polar orthorhombic ZrO<sub>2</sub> (space group Pca2_1) with 6.25% of the cations replaced by Ge and 6.25% by Ti (cell relaxed to zero stress, single Zr<sub>28</sub>Ge<sub>2</sub>Ti<sub>2</sub>O<sub>64</sub> SQS, all units switched together through Pbcm, oxygen penetrating the cation planes) was studied in DFT (PBEsol) (remark: the same calculation in r2SCAN+rVV10 missed its lab check; the polar phase is strongly distorted; real films switch at far lower fields), where its intrinsic E<sub>c</sub> from the steepest slope of the path (forward) equals 15.1 MV/cm and its intrinsic coercive field for backward switching, from the steepest slope of the energy path equals 13.5 MV/cm.